{"formula": "amorphous SiO₂ surface with an OH density of 4.1 nm⁻²", "case": "H2O adsorbed on a full inhibitor layer of bis(dimethylamino)dimethylsilane (bound by SiMe2(NMe2)2 + H* → SiC4H12N* + C2H7N; 2.1 per nm²), 1.45 nm² of surface per supercell", "xc": "transition-state theory on optB88-vdW//r2SCAN+rVV10", "remark": "r2SCAN+rVV10 missed its lab check on layers' densities and losses; one patch of a glass that a learned potential made; the slab has a lower form", "Arrhenius activation energy E_a,des for desorption of the intact molecule, T = 250 °C [eV]": 0.60, "150 °C rate constant for desorption as the intact molecule, as log10(k/s⁻¹)": 9.9, "250 °C rate constant for desorption as the intact molecule, as log10(k/s⁻¹)": 11.3, "350 °C rate constant for desorption as the intact molecule, as log10(k/s⁻¹)": 12.2, "450 °C rate constant for desorption as the intact molecule, as log10(k/s⁻¹)": 12.9}